Calculated properties

r²SCAN+U+rVV10 predicts that HgCu2Cs3Cl9 (P-3m1, trigonal) has a Cs 5p electron count per atom (filled states) of 6.0, a cesium 5p band centre (filled states only, Fermi level at zero) of -6.34 eV, a Cu 3d electron count per atom (filled states) of 9.5, a copper 3d band centre (filled states only, Fermi level at zero) of -2.81 eV, a Hg 5d electron count per atom (filled states) of 9.9 and a mercury 5d band centre (filled states only, Fermi level at zero) of -6.13 eV.

r²SCAN+rVV10 gives C11H15N5O3S (P21, monoclinic) an electron effective mass m* of 21.00 m_0.

r²SCAN gives RuNbTi2 (P4/mmm, tetragonal) a titanium electric field gradient (Vzz) of 0.62 ×10²¹ V/m², an electric field gradient asymmetry η at the titanium nucleus of 0.00, an absolute value of the nuclear quadrupole coupling constant of titanium of 3.69 MHz, a highest NQR transition frequency for Ti of 0.790 MHz, a niobium electric field gradient (Vzz) of -0.55 ×10²¹ V/m² and an electric field gradient asymmetry η at the niobium nucleus of 0.00.

r²SCAN+rVV10 predicts that BeCsCl3 (C2/m, monoclinic) has an electron effective mass m* of 0.46 m_0.

r²SCAN+rVV10 predicts that K2GeP2 (Ibam) has a shortest Ge–P bond length of 2.35 Å and a shortest K–P bond length of 3.31 Å.

r²SCAN gives Ag2CaO4 (Pbcm, orthorhombic) a shortest Ag–O bond length of 1.99 Å and a shortest Ca–O bond length of 2.36 Å.

r²SCAN+rVV10 predicts that Ra3Li4As4 (Immm, orthorhombic) has a density-of-states mass of conduction electrons of 1.0 m_0, a conduction band effective density of states Nc at 300 K of 2.6e+19 cm^-3, an energy of the next conduction band above the lowest one of 1.10 eV, a hole effective mass mp* of 0.48 m_0, a hole DOS effective mass of 1.3 m_0 and an effective density of states for holes at T = 300 K of 3.6e+19 cm^-3.

r²SCAN predicts that MoZr6Te2 (P-62m, hexagonal) has an interband ε2 at 0.5 eV of 63, an interband ε2 at 0.75 eV of 52, an interband ε2 at 1 eV of 49, an interband ε2 at 1.25 eV of 35, an interband ε2 at 1.5 eV of 28 and an interband ε2 at 2 eV of 23.

r²SCAN+rVV10 predicts that C3H7FeN2O2S (P-1, triclinic) has a N 2p electron count per atom (filled states) of 2.9, a band center ε_2p − E_VBM of occupied N states of -6.60 eV, a H 1s electron count per atom (filled states) of 0.7, a band center ε_1s − E_VBM of occupied H states of -5.37 eV, a S 3p electron count per atom (filled states) of 4.2 and a band center ε_3p − E_VBM of occupied S states of -3.36 eV.

r²SCAN predicts that RhNi2La2 (Immm, orthorhombic) has a La 5d projected DOS at the Fermi level (states/eV per La atom) of 0.70, a La 4f projected DOS at the Fermi level (states/eV per La atom) of 0.085, a Ni 3d projected DOS at the Fermi level (states/eV per Ni atom) of 0.72 and a Rh 4d projected DOS at the Fermi level (states/eV per Rh atom) of 0.60.

r²SCAN predicts that PdTi2Hf (P4mm, tetragonal) has a density of electronic states at εF of 0.91 per eV per atom.

r²SCAN predicts that NaB3SeO7 (P21/c, monoclinic) has a shortest B–O bond length of 1.35 Å, a shortest Se–O bond length of 1.63 Å and a shortest Na–O bond length of 2.38 Å.